Relaxed structures from a DFT study of Al(dmap)(CH3)2 adsorbed on Al/Cu-terminated η2-CuAl(001) (axes b < c < a)

They can include metastable forms and reference structures, such as a clean host or a free molecule. Learned potentials proposed many of the starting structures, and made any amorphous part.

A slab (Al73C7Cu66H18NO), relaxed in rev-vdW-DF2 with the first 96 atoms held:
166
Lattice="12.7364 0 0 -3.9308 11.6078 0 0 0 30" pbc="T T F"
Al 2.988 1.012 6
Al 9.356 1.012 6
Cu 0.957 2.48 6.026
Cu 7.325 2.48 6.026
Al 1.677 4.881 6
Al 8.045 4.881 6
Cu -0.354 6.35 6.026
Cu 6.015 6.35 6.026
Al 0.367 8.75 6
Al 6.735 8.75 6
Cu -1.664 10.219 6.026
Cu 4.704 10.219 6.026
Al 0.236 0.08 6.053
Al 6.604 0.08 6.053
Al -1.074 3.949 6.053
Al 5.294 3.949 6.053
Al -2.385 7.819 6.053
Al 3.984 7.819 6.053
Cu 3.058 3.192 7.314
Cu 9.426 3.192 7.314
Cu 1.748 7.061 7.314
Cu 8.116 7.061 7.314
Cu 0.438 10.931 7.314
Cu 6.806 10.931 7.314
Cu 5.284 1.789 7.399
Cu 11.652 1.789 7.399
Cu 3.973 5.659 7.399
Cu 10.341 5.659 7.399
Cu 2.663 9.528 7.399
Cu 9.031 9.528 7.399
Al 0.909 2.464 8.638
Al 7.277 2.464 8.638
Al -0.401 6.334 8.638
Al 5.967 6.334 8.638
Al -1.711 10.203 8.638
Al 4.657 10.203 8.638
Al 3.487 1.181 8.86
Al 9.855 1.181 8.86
Al 2.177 5.05 8.86
Al 8.545 5.05 8.86
Al 0.866 8.919 8.86
Al 7.235 8.919 8.86
Al 4.754 3.767 9.083
Al 11.123 3.767 9.083
Al 3.444 7.636 9.083
Al 9.812 7.636 9.083
Al 2.134 11.505 9.083
Al 8.502 11.505 9.083
Cu 1.69 0.572 10.321
Cu 8.059 0.572 10.321
Cu 0.38 4.442 10.321
Cu 6.748 4.442 10.321
Cu -0.93 8.311 10.321
Cu 5.438 8.311 10.321
Cu 2.605 3.039 10.406
Cu 8.974 3.039 10.406
Cu 1.295 6.908 10.406
Cu 7.663 6.908 10.406
Cu -0.015 10.777 10.406
Cu 6.353 10.777 10.406
Al 3.986 1.35 11.72
Al 10.354 1.35 11.72
Al 0.37 2.282 11.668
Al 6.738 2.282 11.668
Cu 4.707 3.75 11.694
Cu 11.075 3.75 11.694
Al 2.676 5.219 11.72
Al 9.044 5.219 11.72
Al -0.941 6.151 11.668
Al 5.427 6.151 11.668
Cu 3.397 7.62 11.694
Cu 9.765 7.62 11.694
Al 1.366 9.088 11.72
Al 7.734 9.088 11.72
Al -2.251 10.02 11.668
Al 4.117 10.02 11.668
Cu 2.086 11.489 11.694
Cu 8.455 11.489 11.694
Cu 1.75 0.593 12.982
Cu 8.119 0.593 12.982
Cu 0.44 4.462 12.982
Cu 6.808 4.462 12.982
Cu -0.87 8.331 12.982
Cu 5.498 8.331 12.982
Cu 2.666 3.059 13.067
Cu 9.034 3.059 13.067
Cu 1.355 6.928 13.067
Cu 7.723 6.928 13.067
Cu 0.045 10.798 13.067
Cu 6.413 10.798 13.067
Al 4.659 3.734 14.305
Al 11.028 3.734 14.305
Al 3.349 7.604 14.305
Al 9.717 7.604 14.305
Al 2.039 11.473 14.305
Al 8.407 11.473 14.305
Al 0.845 2.44 14.544
Al -0.476 6.306 14.515
Al -1.774 10.177 14.544
Al 4.566 10.166 14.533
Al 7.263 2.446 14.587
Al 5.922 6.338 14.585
Al 8.514 5.046 14.72
Al 9.807 1.121 14.775
Al 3.421 1.162 14.776
Al 2.12 5.032 14.769
Al 0.814 8.902 14.765
Al 7.157 8.929 14.774
Cu 10.502 5.709 16.041
Cu 5.441 1.849 16.063
Cu 11.796 1.845 16.079
Cu 6.289 4.292 16.099
Cu 4.117 5.743 16.104
Cu 2.836 9.522 16.121
Cu 9.183 9.575 16.075
Cu 1.22 0.41 16.178
Cu 7.571 0.44 16.202
Cu -0.091 4.273 16.167
Cu -1.401 8.144 16.173
Cu 4.963 8.123 16.238
Al 3.98 3.508 17.104
Al 9.016 7.351 17.148
Al 1.355 11.224 17.1
Al 10.323 3.512 17.165
Cu 8.393 4.996 17.192
Al 0.111 6.49 17.209
Al 5.118 10.375 17.235
Al 7.738 11.253 17.156
Cu 3.33 1.122 17.294
Cu 9.671 1.161 17.294
Al 1.331 2.608 17.322
Cu 2.03 4.992 17.281
Cu 7.081 8.849 17.281
Cu 0.729 8.851 17.265
Al -1.283 10.332 17.317
Al 7.614 2.614 17.539
Al 6.315 6.438 17.495
Al 2.831 7.387 17.539
H 6.224 1.765 19.156
O 6.06 5.783 19.262
Al 7.551 4.61 19.363
C 6.8 2.591 19.61
H 4.526 9.136 19.642
N 3.126 7.533 19.724
H 2.813 9.613 19.701
H 1.076 8.091 19.815
H 3.575 5.503 19.991
H 6.345 8.347 20.004
H 1.385 6.351 20.068
C 3.556 8.904 20.093
H 5.995 3.129 20.158
H 7.487 2.152 20.349
C 1.752 7.363 20.286
C 5.476 6.391 20.441
C 3.939 6.46 20.404
C 6.266 7.634 20.838
C 8.478 4.821 21.091
H 7.287 7.335 21.109
H 9.233 4.022 21.183
H 5.627 5.644 21.245
H 9.019 5.778 21.155
H 3.617 9.008 21.191
H 1.778 7.528 21.378
H 3.645 6.495 21.47
H 5.813 8.136 21.705
H 7.819 4.745 21.973

A slab (Al73C7Cu66H18NO), relaxed in rev-vdW-DF2 with the first 96 atoms held:
166
Lattice="12.7364 0 0 -3.9308 11.6078 0 0 0 30" pbc="T T F"
Al 2.988 1.012 6
Al 9.356 1.012 6
Cu 0.957 2.48 6.026
Cu 7.325 2.48 6.026
Al 1.677 4.881 6
Al 8.045 4.881 6
Cu -0.354 6.35 6.026
Cu 6.015 6.35 6.026
Al 0.367 8.75 6
Al 6.735 8.75 6
Cu -1.664 10.219 6.026
Cu 4.704 10.219 6.026
Al 0.236 0.08 6.053
Al 6.604 0.08 6.053
Al -1.074 3.949 6.053
Al 5.294 3.949 6.053
Al -2.385 7.819 6.053
Al 3.984 7.819 6.053
Cu 3.058 3.192 7.314
Cu 9.426 3.192 7.314
Cu 1.748 7.061 7.314
Cu 8.116 7.061 7.314
Cu 0.438 10.931 7.314
Cu 6.806 10.931 7.314
Cu 5.284 1.789 7.399
Cu 11.652 1.789 7.399
Cu 3.973 5.659 7.399
Cu 10.341 5.659 7.399
Cu 2.663 9.528 7.399
Cu 9.031 9.528 7.399
Al 0.909 2.464 8.638
Al 7.277 2.464 8.638
Al -0.401 6.334 8.638
Al 5.967 6.334 8.638
Al -1.711 10.203 8.638
Al 4.657 10.203 8.638
Al 3.487 1.181 8.86
Al 9.855 1.181 8.86
Al 2.177 5.05 8.86
Al 8.545 5.05 8.86
Al 0.866 8.919 8.86
Al 7.235 8.919 8.86
Al 4.754 3.767 9.083
Al 11.123 3.767 9.083
Al 3.444 7.636 9.083
Al 9.812 7.636 9.083
Al 2.134 11.505 9.083
Al 8.502 11.505 9.083
Cu 1.69 0.572 10.321
Cu 8.059 0.572 10.321
Cu 0.38 4.442 10.321
Cu 6.748 4.442 10.321
Cu -0.93 8.311 10.321
Cu 5.438 8.311 10.321
Cu 2.605 3.039 10.406
Cu 8.974 3.039 10.406
Cu 1.295 6.908 10.406
Cu 7.663 6.908 10.406
Cu -0.015 10.777 10.406
Cu 6.353 10.777 10.406
Al 3.986 1.35 11.72
Al 10.354 1.35 11.72
Al 0.37 2.282 11.668
Al 6.738 2.282 11.668
Cu 4.707 3.75 11.694
Cu 11.075 3.75 11.694
Al 2.676 5.219 11.72
Al 9.044 5.219 11.72
Al -0.941 6.151 11.668
Al 5.427 6.151 11.668
Cu 3.397 7.62 11.694
Cu 9.765 7.62 11.694
Al 1.366 9.088 11.72
Al 7.734 9.088 11.72
Al -2.251 10.02 11.668
Al 4.117 10.02 11.668
Cu 2.086 11.489 11.694
Cu 8.455 11.489 11.694
Cu 1.75 0.593 12.982
Cu 8.119 0.593 12.982
Cu 0.44 4.462 12.982
Cu 6.808 4.462 12.982
Cu -0.87 8.331 12.982
Cu 5.498 8.331 12.982
Cu 2.666 3.059 13.067
Cu 9.034 3.059 13.067
Cu 1.355 6.928 13.067
Cu 7.723 6.928 13.067
Cu 0.045 10.798 13.067
Cu 6.413 10.798 13.067
Al 4.659 3.734 14.305
Al 11.028 3.734 14.305
Al 3.349 7.604 14.305
Al 9.717 7.604 14.305
Al 2.039 11.473 14.305
Al 8.407 11.473 14.305
Al 0.855 2.447 14.546
Al 7.229 2.446 14.549
Al -0.452 6.312 14.546
Al 5.885 6.303 14.527
Al -1.761 10.184 14.549
Al 4.588 10.177 14.537
Al 3.426 1.163 14.775
Al 9.799 1.155 14.778
Al 2.131 5.033 14.76
Al 8.483 5.04 14.78
Al 0.816 8.901 14.764
Al 7.173 8.896 14.785
Cu 5.444 1.839 16.076
Cu 11.811 1.84 16.075
Cu 10.505 5.71 16.08
Cu 4.112 5.759 16.116
Cu 2.831 9.54 16.1
Cu 9.191 9.58 16.076
Cu 1.228 0.412 16.167
Cu 7.597 0.41 16.154
Cu -0.083 4.287 16.163
Cu 6.284 4.279 16.163
Cu -1.386 8.149 16.156
Cu 4.98 8.154 16.151
Al 3.989 3.512 17.119
Al 1.366 11.231 17.112
Al 10.37 3.504 17.155
Al 6.451 6.489 17.229
Al 9.084 7.383 17.175
Al 7.757 11.251 17.167
Cu 3.331 1.126 17.293
Cu 9.702 1.126 17.3
Al 1.336 2.612 17.314
Al 7.703 2.602 17.326
Cu 2.028 5.004 17.262
Cu 8.404 4.988 17.3
Al 0.088 6.498 17.287
Cu 0.72 8.86 17.276
Cu 7.095 8.87 17.313
Al -1.281 10.338 17.32
Al 5.104 10.346 17.279
Al 2.785 7.432 17.497
H 4.823 6.314 19.169
O 3.248 7.644 19.335
H 3.289 11.236 19.514
H 1.53 11.116 19.786
H 2.913 5.002 19.883
C 4.185 6.733 19.976
H 5.726 8.187 20.149
C 2.519 10.83 20.189
Al 2.54 8.89 20.52
C 3.473 5.569 20.645
C 5.089 7.606 20.837
H 5.279 10.277 20.814
H 0.102 8.313 20.876
H 4.213 4.891 21.1
H 2.613 11.374 21.148
H 2.756 5.886 21.412
H 5.744 7.007 21.491
C 0.992 8.2 21.52
N 4.293 8.586 21.645
H 1.024 7.143 21.822
C 5.084 9.836 21.8
H 6.044 9.616 22.296
H 0.795 8.8 22.425
H 4.518 10.554 22.407
H 3.443 7.108 22.918
C 3.988 8.053 22.996
H 3.361 8.774 23.537
H 4.923 7.89 23.558

A slab (Al73C7Cu66H18NO), relaxed in rev-vdW-DF2 with the first 96 atoms held:
166
Lattice="12.7364 0 0 -3.9308 11.6078 0 0 0 30" pbc="T T F"
Al 2.988 1.012 6
Al 9.356 1.012 6
Cu 0.957 2.48 6.026
Cu 7.325 2.48 6.026
Al 1.677 4.881 6
Al 8.045 4.881 6
Cu -0.354 6.35 6.026
Cu 6.015 6.35 6.026
Al 0.367 8.75 6
Al 6.735 8.75 6
Cu -1.664 10.219 6.026
Cu 4.704 10.219 6.026
Al 0.236 0.08 6.053
Al 6.604 0.08 6.053
Al -1.074 3.949 6.053
Al 5.294 3.949 6.053
Al -2.385 7.819 6.053
Al 3.984 7.819 6.053
Cu 3.058 3.192 7.314
Cu 9.426 3.192 7.314
Cu 1.748 7.061 7.314
Cu 8.116 7.061 7.314
Cu 0.438 10.931 7.314
Cu 6.806 10.931 7.314
Cu 5.284 1.789 7.399
Cu 11.652 1.789 7.399
Cu 3.973 5.659 7.399
Cu 10.341 5.659 7.399
Cu 2.663 9.528 7.399
Cu 9.031 9.528 7.399
Al 0.909 2.464 8.638
Al 7.277 2.464 8.638
Al -0.401 6.334 8.638
Al 5.967 6.334 8.638
Al -1.711 10.203 8.638
Al 4.657 10.203 8.638
Al 3.487 1.181 8.86
Al 9.855 1.181 8.86
Al 2.177 5.05 8.86
Al 8.545 5.05 8.86
Al 0.866 8.919 8.86
Al 7.235 8.919 8.86
Al 4.754 3.767 9.083
Al 11.123 3.767 9.083
Al 3.444 7.636 9.083
Al 9.812 7.636 9.083
Al 2.134 11.505 9.083
Al 8.502 11.505 9.083
Cu 1.69 0.572 10.321
Cu 8.059 0.572 10.321
Cu 0.38 4.442 10.321
Cu 6.748 4.442 10.321
Cu -0.93 8.311 10.321
Cu 5.438 8.311 10.321
Cu 2.605 3.039 10.406
Cu 8.974 3.039 10.406
Cu 1.295 6.908 10.406
Cu 7.663 6.908 10.406
Cu -0.015 10.777 10.406
Cu 6.353 10.777 10.406
Al 3.986 1.35 11.72
Al 10.354 1.35 11.72
Al 0.37 2.282 11.668
Al 6.738 2.282 11.668
Cu 4.707 3.75 11.694
Cu 11.075 3.75 11.694
Al 2.676 5.219 11.72
Al 9.044 5.219 11.72
Al -0.941 6.151 11.668
Al 5.427 6.151 11.668
Cu 3.397 7.62 11.694
Cu 9.765 7.62 11.694
Al 1.366 9.088 11.72
Al 7.734 9.088 11.72
Al -2.251 10.02 11.668
Al 4.117 10.02 11.668
Cu 2.086 11.489 11.694
Cu 8.455 11.489 11.694
Cu 1.75 0.593 12.982
Cu 8.119 0.593 12.982
Cu 0.44 4.462 12.982
Cu 6.808 4.462 12.982
Cu -0.87 8.331 12.982
Cu 5.498 8.331 12.982
Cu 2.666 3.059 13.067
Cu 9.034 3.059 13.067
Cu 1.355 6.928 13.067
Cu 7.723 6.928 13.067
Cu 0.045 10.798 13.067
Cu 6.413 10.798 13.067
Al 4.659 3.734 14.305
Al 11.028 3.734 14.305
Al 3.349 7.604 14.305
Al 9.717 7.604 14.305
Al 2.039 11.473 14.305
Al 8.407 11.473 14.305
Al -0.472 6.304 14.545
Al 5.904 6.304 14.543
Al 4.581 10.184 14.538
Al 7.223 2.444 14.553
Al 0.882 2.469 14.59
Al -1.725 10.193 14.604
Al 3.456 1.176 14.705
Al 9.789 1.15 14.783
Al 8.483 5.03 14.754
Al 2.106 5.061 14.773
Al 0.809 8.867 14.786
Al 7.165 8.901 14.788
Cu 1.214 0.417 16.119
Cu 5.434 1.835 16.064
Cu 11.807 1.849 16.09
Cu 4.121 5.715 16.091
Cu 10.482 5.722 16.068
Cu 9.193 9.534 16.064
Cu 2.806 9.574 16.088
Cu 7.568 0.403 16.177
Cu -0.093 4.238 16.227
Cu 6.253 4.282 16.171
Cu -1.427 8.182 16.208
Cu 4.983 8.153 16.175
Al 7.667 11.235 17.039
Al 3.922 3.474 17.104
Al 10.287 3.496 17.062
Al 1.293 11.225 17.117
Cu 3.305 1.113 17.182
Al 2.654 7.372 17.151
Cu 9.661 1.121 17.302
Al 7.653 2.596 17.343
Cu 1.998 4.964 17.285
Cu 8.358 4.98 17.251
Al 0.027 6.478 17.279
Al 6.441 6.497 17.302
Cu 0.653 8.885 17.312
Cu 7.101 8.877 17.334
Al 5.048 10.333 17.338
Al 9.146 7.326 17.419
Al 1.261 2.495 17.552
Al -1.455 10.379 17.551
O -2.521 10.433 19.145
H 10.409 6.651 19.171
Al 8.722 9.256 19.181
H 11.504 2.588 19.529
H -0.243 4.085 19.552
C 9.75 7.433 19.587
N 0.869 2.282 19.679
H 3.542 0.519 19.77
H 12.403 0.568 19.771
C -0.358 3.079 19.98
H 2.95 2.5 20.105
H 2.015 4.008 20.087
H -2.289 8.045 20.191
C 0.591 0.918 20.26
H 9.039 6.923 20.255
C -2.359 11.326 20.288
C 1.994 2.951 20.387
C -0.889 11.577 20.582
H -0.376 10.61 20.694
H 6.943 8.75 20.907
C 7.74 9.511 20.884
H 7.238 10.488 20.962
H -0.501 3.153 21.072
H -2.754 10.749 21.142
H 0.333 1.106 21.321
H 3.152 0.531 21.521
H 1.844 2.879 21.479
H 8.355 9.365 21.79

A slab (Al73C7Cu66H18NO), relaxed in rev-vdW-DF2 with the first 96 atoms held:
166
Lattice="12.7364 0 0 -3.9308 11.6078 0 0 0 30" pbc="T T F"
Al 2.988 1.012 6
Al 9.356 1.012 6
Cu 0.957 2.48 6.026
Cu 7.325 2.48 6.026
Al 1.677 4.881 6
Al 8.045 4.881 6
Cu -0.354 6.35 6.026
Cu 6.015 6.35 6.026
Al 0.367 8.75 6
Al 6.735 8.75 6
Cu -1.664 10.219 6.026
Cu 4.704 10.219 6.026
Al 0.236 0.08 6.053
Al 6.604 0.08 6.053
Al -1.074 3.949 6.053
Al 5.294 3.949 6.053
Al -2.385 7.819 6.053
Al 3.984 7.819 6.053
Cu 3.058 3.192 7.314
Cu 9.426 3.192 7.314
Cu 1.748 7.061 7.314
Cu 8.116 7.061 7.314
Cu 0.438 10.931 7.314
Cu 6.806 10.931 7.314
Cu 5.284 1.789 7.399
Cu 11.652 1.789 7.399
Cu 3.973 5.659 7.399
Cu 10.341 5.659 7.399
Cu 2.663 9.528 7.399
Cu 9.031 9.528 7.399
Al 0.909 2.464 8.638
Al 7.277 2.464 8.638
Al -0.401 6.334 8.638
Al 5.967 6.334 8.638
Al -1.711 10.203 8.638
Al 4.657 10.203 8.638
Al 3.487 1.181 8.86
Al 9.855 1.181 8.86
Al 2.177 5.05 8.86
Al 8.545 5.05 8.86
Al 0.866 8.919 8.86
Al 7.235 8.919 8.86
Al 4.754 3.767 9.083
Al 11.123 3.767 9.083
Al 3.444 7.636 9.083
Al 9.812 7.636 9.083
Al 2.134 11.505 9.083
Al 8.502 11.505 9.083
Cu 1.69 0.572 10.321
Cu 8.059 0.572 10.321
Cu 0.38 4.442 10.321
Cu 6.748 4.442 10.321
Cu -0.93 8.311 10.321
Cu 5.438 8.311 10.321
Cu 2.605 3.039 10.406
Cu 8.974 3.039 10.406
Cu 1.295 6.908 10.406
Cu 7.663 6.908 10.406
Cu -0.015 10.777 10.406
Cu 6.353 10.777 10.406
Al 3.986 1.35 11.72
Al 10.354 1.35 11.72
Al 0.37 2.282 11.668
Al 6.738 2.282 11.668
Cu 4.707 3.75 11.694
Cu 11.075 3.75 11.694
Al 2.676 5.219 11.72
Al 9.044 5.219 11.72
Al -0.941 6.151 11.668
Al 5.427 6.151 11.668
Cu 3.397 7.62 11.694
Cu 9.765 7.62 11.694
Al 1.366 9.088 11.72
Al 7.734 9.088 11.72
Al -2.251 10.02 11.668
Al 4.117 10.02 11.668
Cu 2.086 11.489 11.694
Cu 8.455 11.489 11.694
Cu 1.75 0.593 12.982
Cu 8.119 0.593 12.982
Cu 0.44 4.462 12.982
Cu 6.808 4.462 12.982
Cu -0.87 8.331 12.982
Cu 5.498 8.331 12.982
Cu 2.666 3.059 13.067
Cu 9.034 3.059 13.067
Cu 1.355 6.928 13.067
Cu 7.723 6.928 13.067
Cu 0.045 10.798 13.067
Cu 6.413 10.798 13.067
Al 4.659 3.734 14.305
Al 11.028 3.734 14.305
Al 3.349 7.604 14.305
Al 9.717 7.604 14.305
Al 2.039 11.473 14.305
Al 8.407 11.473 14.305
Al 0.849 2.432 14.543
Al -0.474 6.314 14.529
Al 7.217 2.442 14.55
Al 5.91 6.311 14.551
Al -1.728 10.196 14.601
Al 4.602 10.184 14.558
Al 3.425 1.19 14.757
Al 9.786 1.162 14.782
Al 2.11 5.029 14.777
Al 8.48 5.027 14.778
Al 0.821 8.873 14.766
Al 7.167 8.894 14.783
Cu 5.434 1.831 16.081
Cu 11.799 1.845 16.076
Cu 4.121 5.708 16.077
Cu 10.493 5.707 16.07
Cu 2.808 9.582 16.081
Cu 9.181 9.576 16.069
Cu 1.223 0.374 16.203
Cu 7.572 0.407 16.182
Cu -0.095 4.282 16.168
Cu 6.274 4.278 16.169
Cu 4.961 8.147 16.171
Cu -1.41 8.174 16.185
Al 3.984 3.496 17.145
Al 9.015 7.366 17.102
Al 7.667 11.225 17.056
Al 10.349 3.505 17.16
Al 2.679 7.381 17.163
Al 1.32 11.225 17.164
Cu 3.314 1.109 17.262
Cu 9.674 1.127 17.302
Al 1.334 2.602 17.286
Al 7.683 2.604 17.328
Cu 2.016 4.993 17.296
Cu 8.376 4.991 17.299
Al 0.036 6.489 17.265
Al 6.368 6.464 17.338
Cu 0.692 8.866 17.286
Cu 7.057 8.854 17.313
Al 5.044 10.333 17.349
Al -1.358 10.297 17.567
H -3.431 11.492 19.084
O -1.947 10.075 19.364
H 10.514 6.462 19.508
H -0.489 6.502 19.901
H 8.217 9.647 19.942
C -2.897 11.024 19.937
H 2.39 1.081 19.996
C -1.487 6.838 20.236
H 8.476 7.535 20.614
Al -1.435 8.772 20.59
C 1.744 0.526 20.695
C 8.817 10.187 20.694
H 1.003 1.229 21.107
H 0.989 9.287 21.102
H -1.676 6.302 21.186
H 8.133 10.812 21.294
H 2.379 0.152 21.508
C 8.61 7.952 21.621
N 9.48 9.157 21.557
C 0.07 9.362 21.711
H 7.623 8.222 22.034
H 0.036 10.393 22.095
H 9.078 7.196 22.263
H 0.217 8.691 22.574
C -3.047 9.657 22.939
H -2.451 10.575 22.926
H 8.716 9.861 23.417
H -2.51 8.898 23.522

A slab (Al73C7Cu66H18NO), relaxed in rev-vdW-DF2 with the first 96 atoms held:
166
Lattice="12.7364 0 0 -3.9308 11.6078 0 0 0 30" pbc="T T F"
Al 2.988 1.012 6
Al 9.356 1.012 6
Cu 0.957 2.48 6.026
Cu 7.325 2.48 6.026
Al 1.677 4.881 6
Al 8.045 4.881 6
Cu -0.354 6.35 6.026
Cu 6.015 6.35 6.026
Al 0.367 8.75 6
Al 6.735 8.75 6
Cu -1.664 10.219 6.026
Cu 4.704 10.219 6.026
Al 0.236 0.08 6.053
Al 6.604 0.08 6.053
Al -1.074 3.949 6.053
Al 5.294 3.949 6.053
Al -2.385 7.819 6.053
Al 3.984 7.819 6.053
Cu 3.058 3.192 7.314
Cu 9.426 3.192 7.314
Cu 1.748 7.061 7.314
Cu 8.116 7.061 7.314
Cu 0.438 10.931 7.314
Cu 6.806 10.931 7.314
Cu 5.284 1.789 7.399
Cu 11.652 1.789 7.399
Cu 3.973 5.659 7.399
Cu 10.341 5.659 7.399
Cu 2.663 9.528 7.399
Cu 9.031 9.528 7.399
Al 0.909 2.464 8.638
Al 7.277 2.464 8.638
Al -0.401 6.334 8.638
Al 5.967 6.334 8.638
Al -1.711 10.203 8.638
Al 4.657 10.203 8.638
Al 3.487 1.181 8.86
Al 9.855 1.181 8.86
Al 2.177 5.05 8.86
Al 8.545 5.05 8.86
Al 0.866 8.919 8.86
Al 7.235 8.919 8.86
Al 4.754 3.767 9.083
Al 11.123 3.767 9.083
Al 3.444 7.636 9.083
Al 9.812 7.636 9.083
Al 2.134 11.505 9.083
Al 8.502 11.505 9.083
Cu 1.69 0.572 10.321
Cu 8.059 0.572 10.321
Cu 0.38 4.442 10.321
Cu 6.748 4.442 10.321
Cu -0.93 8.311 10.321
Cu 5.438 8.311 10.321
Cu 2.605 3.039 10.406
Cu 8.974 3.039 10.406
Cu 1.295 6.908 10.406
Cu 7.663 6.908 10.406
Cu -0.015 10.777 10.406
Cu 6.353 10.777 10.406
Al 3.986 1.35 11.72
Al 10.354 1.35 11.72
Al 0.37 2.282 11.668
Al 6.738 2.282 11.668
Cu 4.707 3.75 11.694
Cu 11.075 3.75 11.694
Al 2.676 5.219 11.72
Al 9.044 5.219 11.72
Al -0.941 6.151 11.668
Al 5.427 6.151 11.668
Cu 3.397 7.62 11.694
Cu 9.765 7.62 11.694
Al 1.366 9.088 11.72
Al 7.734 9.088 11.72
Al -2.251 10.02 11.668
Al 4.117 10.02 11.668
Cu 2.086 11.489 11.694
Cu 8.455 11.489 11.694
Cu 1.75 0.593 12.982
Cu 8.119 0.593 12.982
Cu 0.44 4.462 12.982
Cu 6.808 4.462 12.982
Cu -0.87 8.331 12.982
Cu 5.498 8.331 12.982
Cu 2.666 3.059 13.067
Cu 9.034 3.059 13.067
Cu 1.355 6.928 13.067
Cu 7.723 6.928 13.067
Cu 0.045 10.798 13.067
Cu 6.413 10.798 13.067
Al 4.659 3.734 14.305
Al 11.028 3.734 14.305
Al 3.349 7.604 14.305
Al 9.717 7.604 14.305
Al 2.039 11.473 14.305
Al 8.407 11.473 14.305
Al -0.469 6.303 14.546
Al 5.904 6.303 14.544
Al 4.582 10.186 14.541
Al 7.222 2.444 14.554
Al 0.881 2.468 14.588
Al -1.734 10.193 14.59
Al 3.456 1.173 14.711
Al 9.789 1.152 14.781
Al 8.483 5.03 14.755
Al 2.108 5.06 14.775
Al 0.814 8.873 14.778
Al 7.16 8.898 14.794
Cu 1.215 0.421 16.124
Cu 5.432 1.835 16.066
Cu 11.808 1.852 16.09
Cu 4.124 5.714 16.09
Cu 10.481 5.725 16.071
Cu 9.191 9.527 16.053
Cu 2.808 9.578 16.089
Cu 7.565 0.405 16.182
Cu -0.092 4.246 16.221
Cu 6.254 4.283 16.175
Cu -1.419 8.167 16.187
Cu 4.989 8.155 16.178
Al 7.662 11.23 17.021
Al 3.926 3.475 17.117
Al 10.289 3.498 17.06
Al 1.299 11.23 17.143
Cu 3.302 1.114 17.19
Al 2.665 7.373 17.152
Cu 9.661 1.123 17.298
Al 7.655 2.6 17.343
Cu 2.002 4.97 17.29
Cu 8.361 4.986 17.255
Al 0.03 6.476 17.287
Al 6.445 6.501 17.303
Cu 0.669 8.876 17.297
Al 5.05 10.334 17.341
Al 9.152 7.337 17.431
Cu 7.112 8.881 17.354
Al 1.253 2.529 17.548
Al -1.427 10.334 17.489
O -2.44 10.402 19.111
H 10.401 6.662 19.188
Al 8.769 9.289 19.206
H 2.581 0.488 19.432
H 12.47 0.506 19.495
H 11.451 2.577 19.511
H -0.32 4.084 19.643
C 9.751 7.449 19.608
N 0.809 2.291 19.674
C -0.425 3.051 20.004
C -2.145 11.539 19.971
C 0.574 0.874 20.106
H 2.875 2.393 20.199
H 2.023 3.951 20.153
H -2.281 8.043 20.221
H 9.028 6.942 20.266
C 1.929 2.895 20.44
C 7.774 9.616 20.885
H 7.22 10.567 20.878
H 7.018 8.817 20.974
H -0.586 3.052 21.097
H -0.711 10.408 21.118
H 0.225 0.899 21.156
C -1.583 11.054 21.297
H 1.726 2.819 21.523
H 8.395 9.582 21.795
H 2.673 0.302 21.908
H -2.332 10.489 21.869
